First-principles data

optB88-vdW//r²SCAN+rVV10 gives the reaction O-H* + RuCp2 → O-Ru(C5H5)* + CpH (RuCp2 = bis(cyclopentadienyl)ruthenium) at a full inhibitor layer of acetic acid (bound by AcOH + OH* → C2H3O2* + H2O; 3.4 per nm²) on amorphous SiO2 with 4.1 OH per nm² (1.45 nm² cell) (remark: not checked against measurements; an unconfirmed saddle; one patch of a glass that a learned potential made; the slab has a lower form) a ΔE‡ relative to the separated reactants of 2.29 eV, an Ea from the adsorbed state of 3.15 eV and an inhibitor-induced shift in transition-state energy (inhibited minus uninhibited surface, each at its best site) of 2.04 eV.